Calculated properties

We ran HSE06 hybrid DFT on a (010) slab of Rh₆CuAl₅ in Cmmm (thickness t = 12.6 Å) and found that its work function is 4.78 eV.